Simulation summary

| Formula | Case | Theory | Remark | Result |
|---|---|---|---|---|
| regular Si-N bond near the interface of nitrided SiO2 on 4H-SiC(11-20) | 0.8 Å into the 4H-SiC from interface 1, total charge 0, reaction: among the atoms of Si-N + H2O, a step that breaks Si-O and O-H and forms Si-O, Si-O and N-H | RPBE | one path at one site in one model; not checked against measurements | energy of the reaction-path starting point relative to the neutral site and H₂O at infinite separation 0.81 eV; energy of the final state with respect to the neutral site plus free H₂O 1.44 eV |
| gas-phase dissociative electron attachment e⁻ + LaCl3(NHMe2) → LaCl2(NHMe2) + Cl⁻ | - | r2SCAN-D4//ωB97X-D3(BJ) | not checked against measurements | thermochemical threshold Eth(0 K) 2.01 eV |
| a-In–Ga–Zn–O with cation ratio In:Ga:Zn = 2:3:1 | O atom (bonded to 3 In; 2.62 Å from the defect) at an O vacancy holding one H (charge -1; as H on metal; the missing O was bonded to 2 In, 1 Ga and 1 Zn; nearest metals In at 1.5 Å, In at 1.8 Å, In at 2.6 Å, In at 2.8 Å and Ga at 3.4 Å) | LAK on r2SCAN geometries | such values missed their lab check; a learned potential made the glass; metals trap two of the electrons, and in HSE06 such forms are almost never as stable as charge +1 | oxygen-17 quadrupolar coupling C_Q 5.17 MHz |
| (0001)-cut slab of B4 (wurtzite, P63mc) GaN with 2 cationic layers and vacuum on both sides | bare, faces named by its polarization as cut | HSE06 on r2SCAN+rVV10 geometries | not checked against measurements; the film left that phase as it relaxed, and what it became depends on the search; the k-mesh can miss a band edge | ionisation potential at the positive polar surface 6.17 eV; IP (P⁻ surface) 6.17 eV; electron affinity (positive polarization face) 2.33 eV; electron affinity (negative polarization face) 2.33 eV; computed band gap (counting any surface states) 3.85 eV |
| the aqueous cleavage of the Ge-H bond of GeH3-H by HF | 3 further explicit waters, etchant at 1 mol/L, direct path with no adduct | DLPNO-CCSD(T)/CBS//B3LYP-D4 plus ωB97M-V/SMD solvation | this method missed its lab check; the change with temperature is unreliable; ωB97M-V's barriers for Ge and SiGe are far above those from measured etch rates | lg(k/s⁻¹) per bond from Eyring theory at 80 °C and c(etchant) = 1 mol/L -12.2 |
| gaseous IrCp(NCMe)⁻ | doublet, anion of: (acetonitrile)(cyclopentadienyl)iridium | ωB97X-D3(BJ) | - | vibrational zero-point energy 3.487 eV |
| zinc-blende silicon carbide | Sn_{C} defect | r2SCAN meta-GGA | this charge state isn't settled; may be far off, from a poor partition | Bader charge of the Sn atom in charge state +3 -0.25 e; Bader charge of the Sn atom in charge state +2 -0.65 e |
| gas-phase reaction e + InH(NH₂)₂ → NH₂⁺ + InH(NH₂) + 2e | - | r2SCAN-D4//ωB97X-D3(BJ) | not checked against measurements | thermochemical threshold Eth(0 K) 14.01 eV |
| Al(C₂H₅)Br₂(ads) → Al(C₂H₅)Br(ads) + Br(ads) on Al-terminated Al₃Ti(110) | - | harmonic transition-state theory on RPBE//rev-vdW-DF2 | - | log10 of the rate constant of the forward reaction in s⁻¹ at 200 °C 11.6; log10 of the rate constant of the forward reaction in s⁻¹ at 300 °C 11.7; log10 of the rate constant of the forward reaction in s⁻¹ at 400 °C 11.8; common logarithm of the rate constant of the back reaction in s⁻¹ per site, at 300 °C and unit coverages 11.3; log₁₀ of the surface reaction probability per collision from the gas phase at 300 °C 0.0 |
| gaseous IrF(NH2)⁻ | triplet, anion of: amidofluoroiridium | ωB97X-D3(BJ) | - | Ir Hirshfeld charge -0.30 e; F Hirshfeld charge -0.39 e; Hirshfeld charge of the amido ligand -0.31 e; Hirshfeld spin population ρ_spin(Ir) 1.73; Hirshfeld spin population ρ_spin(F) 0.11; net spin population on the amido moiety in the Hirshfeld scheme 0.16 |
| gas-phase reaction WOBr → WO + Br | - | CCSD(T)//PBE0-D3(BJ) | not checked against measurements; spin-orbit coupling is treated only roughly; a ground state's spin is unsure | enthalpy of reaction at 298 K 364.9 kJ mol⁻¹ |
| gaseous AlMeCl2⁻ | doublet, anion of: dichloro(methyl)aluminium | ωB97X-D3(BJ) | - | vibrational zero-point energy 1.031 eV; minimum harmonic frequency ω_min 120 1/cm; highest harmonic frequency ω_max 3111 1/cm |